BeS (beryllium sulphide) in R3m, rhombohedral was studied in r²SCAN, where its density ρ equals 2.26 g/cm3, its formation energy with respect to competing phases equals 64 meV atom⁻¹ and its cohesive energy equals 4.53 eV/atom. In the lab, BeS (F-43m) shows a cohesive energy of 200 kcal/mol (four-coordinate structure). In the lab, BeS (cubic, F-43m) shows a density of 2.36 g/cm³ (298 K).